DFT results

| crystal | symmetry | system | functional | remark | result |
|---|---|---|---|---|---|
| α-quartz germanium(IV) oxide | P3₁21, No. 152 | lithium at an interstitial site (Liᵢ), using elemental reference phases for the atomic chemical potentials | rev-vdW-DF2 with HSE06 band edges | a lower state may be missing; not checked against measurements | ΔHf (EF = E_VBM + Eg/2) -3.33 eV; most stable charge state with the Fermi level at midgap 1 e |
| amorphous In-Ga oxide (In:Ga = 3:1) | - | In atom (bonded to 6 O; 3.65 Å from the defect) at an O vacancy holding one H (charge -1; as H on metal; the missing O was bonded to 3 In and 1 Ga; nearest metals Ga at 1.6 Å, In at 2.3 Å, In at 2.6 Å, In at 3.0 Å and In at 3.6 Å) | DFT (r2SCAN) | not checked against measurements; a learned potential made the glass; it may ionize in a larger cell; metals trap two of the electrons, and in HSE06 such forms are almost never as stable as charge +1; without the cell's charged background, about 0.2 eV higher per unit of positive charge; with the core hole its sign may differ | initial-state In 1s core-level shift (CLS) from the mean In binding energy in the defect-free film -0.42 eV; initial-state indium 1s core-electron binding energy minus that of the same atom without the defect -0.23 eV |
| unpassivated W(110) surface | - | reaction Hf(NMe2)4 → Hf(NMe2)3* + NMe2* (dissociative adsorption), 1.13 nm² surface cell | r²SCAN+rVV10 | - | Bader partial charge of the reacting tungsten atom at the transition state -0.04 e; Bader partial charge of the reacting hafnium atom at the transition state 2.12 e; Bader partial charge of the reacting nitrogen atom at the transition state -1.23 e |
| vertical stack of monolayer WS₂ (top) and polar monolayer CuInP₂Se₆ (bottom) | - | commensurate 2×2 on 1×1 cell with the polar layer strained, its dipole moment away from WS₂, contact on the side without Cu | optB86b-vdW | not checked against measurements | interlayer BE 20.14 meV/Å²; vdW gap d_vdW (atomic plane to atomic plane) 3.360 Å; voltage of the top-side vacuum with respect to the bottom-side vacuum -0.370 V |
| otherwise H-covered Si(001)-2×1 | - | band of the rock of SiH3 bonded to Ge (4 modes per cell) at the reacting site after the step Si2H6(g) → SiH3* + SiH3* (at the two atoms of one dimer (bare Ge and bare Ge)), 2.4 nm² cell | r²SCAN+rVV10 | the product may have lower forms | intensity-weighted mean harmonic frequency 511 1/cm; ω_harm (D in place of H) 382 1/cm |
| perovskite SrCeO3 | - | stress-free, space group Pnma | r²SCAN+rVV10 | not checked against measurements | mean bond distance around Sr 2.608 Å; shortest bond distance involving strontium 2.490 Å; effective number of nearest neighbors around Sr 6.2; largest Sr displacement magnitude u_max from ideal positions 0.31 Å; mean bond distance around Ce 2.251 Å; shortest bond distance involving cerium 2.238 Å |
| aqueous reaction with reactants SiH₂F₂ and H₂O₂ and products H₂O and SiHF₂(OH) | - | 1 M undissociated species in pure water, implicit solvent only | PBE0-D3(BJ)/SMD//B3LYP-D4 | checked against only a few measurements | free-energy change ΔG from reactants to products at 25 °C -448.0 kJ mol⁻¹ |
| S-site Sn in free-standing 1T-SnS₂ single layer | - | - | r²SCAN+rVV10 with spin–orbit coupling | such values missed their lab check | trap level Et − Ev (1−/0) 2.12 eV; trap depth Ec − Et (1−/0) -0.17 eV; vacuum-aligned ε(0/-1) -4.99 eV; trap level Et − Ev (2−/1−) 2.60 eV; trap depth Ec − Et (2−/1−) -0.64 eV; vacuum-aligned ε(-1/-2) -4.51 eV |